{"formula": "diamond cubic Si", "case": "aluminum substitutional paired with a platinum substitutional, charge 0, spin 1/2, about C1 symmetry, nucleus: Pt with 3 Si at 2.34 to 2.35 Å and 1 Al at 2.44 Å, part of the defect, 2.35 Å from the atom with the most spin", "xc": "r²SCAN on HSE06 geometries", "N↑ − N↓ in the atom's Voronoi cell [electrons]": 0.179}
{"formula": "4H-SiC", "case": "substitutional phosphorus impurity at the silicon site paired with interstitial hydrogen, 4H polytype, charge +1, spin 1/2, on the hexagonal site of Si, about C3v symmetry, nucleus: Si with 4 C at 1.87 to 1.92 Å, 3.15 Å from the atom with the most spin, mean of 6 alike", "xc": "HSE06", "remark": "this charge is never the stable one", "N↑ − N↓ in the atom's Voronoi cell [electrons]": 0.011, "net s-electron spin within the atom's projector augmented-wave sphere [electrons]": 0.001, "p-orbital spin population in the atom's PAW sphere [electrons]": 0.004, "d-orbital spin population in the atom's PAW sphere [electrons]": 0.001}
{"formula": "α-quartz SiO₂", "sg": "P3₂21, no. 154", "case": "interstitial silver, charge +2, spin 1/2, about C2 symmetry, nucleus: Si with 4 O at 1.59 to 1.66 Å, 3.36 Å from the atom with the most spin, mean of 2 alike", "xc": "PBEsol on HSE06 geometries", "N↑ − N↓ in the atom's Voronoi cell [electrons]": 0.000}
{"formula": "β-Si₃N₄", "case": "interstitial nitrogen, charge 0, spin 1/2, about Cs symmetry, nucleus: Si with 4 N at 1.70 to 1.71 Å, 2.81 Å from the atom with the most spin", "xc": "HSE06", "N↑ − N↓ in the atom's Voronoi cell [electrons]": 0.008, "net s-electron spin within the atom's projector augmented-wave sphere [electrons]": -0.002, "p-orbital spin population in the atom's PAW sphere [electrons]": -0.004, "d-orbital spin population in the atom's PAW sphere [electrons]": 0.007}